Calculated properties

The (3-2-12) face of rhombohedral Sn3Sr14As12 (R3) was studied in DFT (r2SCAN) (remark: may be polar), where its surface energy σ equals 0.70 J m-2.
Within DFT (r2SCAN), the (100) surface of BaY2O4 (Pnma) is found to have a surface energy σ of 0.97 J m-2.
Within DFT (r2SCAN), the (10-13) surface of NaCuTe (P63/mmc) is found to have a surface energy σ of 0.41 J m-2.
The (0001) face of hexagonal Cr3Ta2Si (P63/mmc) (nonmagnetic calculation) was studied in r2SCAN+rVV10, where its surface energy σ equals 3.94 J m-2.
Within DFT (r2SCAN), the (111) face of orthorhombic Si2CN4 (Aea2) (remark: may be polar) is found to have a surface energy σ of 1.71 J m-2.
Within DFT (r2SCAN), the (010) surface of Mg7Sn3O2 (Cmmm) is found to have a surface energy σ of 0.44 J m-2.
The (110) face of tetragonal Hg2Mg (I4/mmm) was studied in DFT (r2SCAN), where its surface energy σ equals 0.34 J m-2.
Within DFT (r2SCAN), the (001) face of orthorhombic SnCu2SeS2 (Cmc21) is found to have a surface energy σ of 0.32 J m-2.
The (211) face of cubic Pd5Se8 (F-43m) was studied in r2SCAN+rVV10, where its surface energy σ equals 0.63 J m-2.
Within DFT (r2SCAN), the (211) face of cubic PtNi4Np (F-43m) is found to have a surface energy σ of 1.99 J m-2.
The (001) surface of Ce3B2N4 (Immm) was studied in DFT (r2SCAN), where its surface energy σ equals 1.49 J m-2.
Within DFT (r2SCAN), the (010) surface of Mg12CdZn23O36 (Cm) is found to have a surface energy σ of 1.26 J m-2.
The (213) face of tetragonal Sn3AuSr (I4mm) was studied in DFT (r2SCAN), where its surface energy σ equals 0.48 J m-2.
The (211) face of orthorhombic AlYGeO5 (Pbam) was studied in DFT (r2SCAN), where its surface energy σ equals 1.53 J m-2.
The (110) face of tetragonal ordered Hg0.5Cd0.25Zn0.25S (I-42m) was studied in r2SCAN+rVV10, where its surface energy σ equals 0.50 J m-2.
The (111) surface of CO (Pnma) was studied in r2SCAN+rVV10, where its surface energy σ equals 0.05 J m-2.
The (01-12) face of glaserite-type Rb1.5Na0.5RuO4 was studied in DFT (r2SCAN), where its surface energy σ equals 0.31 J m-2.
The (001) face of orthorhombic WTaB (Fmmm) was studied in DFT (r2SCAN), where its surface energy σ equals 3.02 J m-2.
The (001) face of tetragonal ZrY4N5 (I4/m) was studied in r2SCAN+rVV10, where its surface energy σ equals 1.40 J m-2.
The (21-30) face of hexagonal PdLi (P-6m2) was studied in DFT (r2SCAN), where its surface energy σ equals 1.23 J m-2.
The (310) face of filled skutterudite Ru4TbP12 was studied in DFT (r2SCAN), where its surface energy σ equals 1.50 J m-2.
The (102) face of tetragonal Ga2MgGeN4 (I-42m) was studied in r2SCAN+rVV10, where its surface energy σ equals 2.23 J m-2.
Within DFT (r2SCAN), the (012) face of rhombohedral ReTa15Ag16O48 (R-3) is found to have a surface energy σ of 1.22 J m-2.
The (110) face of CsCl-type PdMg was studied in DFT (r2SCAN), where its surface energy σ equals 1.19 J m-2.